DFT results

Compound & Symmetry & Case & Theory & Remark & Result & expt. \\
\hline
In3Na5O4 (indium sodium oxide) & I4/mmm & - & PBE & - & lattice constant a 6.875 Å; lattice constant c 8.992 Å; density 4.090 g/cm³; mean distance to the nearest neighbour 2.292 Å & - \\
Mg2SnBr6 (magnesium tin bromide) & - & nanosheet, +0.8% biaxial strain in its plane & HSE03 & - & ionization energy 6.72 eV & - \\
Ca3Zr3In2C2 & P-4m2 & - & PBEsol & - & density of states within about 0.2 eV of the Fermi level 0.379 states/eV per atom & - \\
cubic calcium zirconium oxide & Pm-3m & at 4.5 GPa & rigid-ion Morse (force field) & without LO-TO splitting & highest zone-center phonon 975 cm⁻¹ & - \\
Ti2N2FBr & - & sheet, +1% biaxial strain in its plane & RPBE & doubtful & ionization energy 6.38 eV & - \\
zinc-blende GaAs & F-43m & +1% uniaxial strain along [110] & RPBE & - & lowest optical phonon at the zone centre (negative if imaginary) 246.1 cm⁻¹ & - \\
WTeMo2O12 & Cm & -1.5% biaxial strain in the (001) plane & optB88-vdW & - & energy relative to the unstrained cell 6.933 meV/atom; mean in-plane stress, positive in tension -5.311 GPa & - \\
SnCuO2 (tin copper oxide) & P4mm & - & PBE+D3(BJ) & - & formation energy -0.79 eV per atom & - \\
InGaAlAs3 (indium gallium aluminum arsenide) & P3m1 & - & PBE & - & formation energy -0.33 eV per atom & - \\
Ho & P63/mmc & - & PBE & - & lattice constant a 3.668 Å; lattice constant c 5.908 Å; density 7.957 g/cm³; mean distance to the nearest neighbour 3.635 Å & a = 3.58, c = 5.62 Å (293 K), density = 8.8 g/cm³ (hexagonal, 293 K) \\
L12 AuCu3 & - & - & PBE & - & lattice constant a 3.782 Å; density 11.90 g/cm³; mean distance to the nearest neighbour 2.674 Å & a = 3.75 Å (L1_2) \\
AlB3P4 & P-6m2 & - & PBE+D3(BJ) & - & density 2.169 g/cm³; mean distance to the nearest neighbour 1.981 Å; lattice constant a 3.432 Å; lattice constant c 13.76 Å; mean distance from the P site to its 3 nearest neighbours 1.981 Å & - \\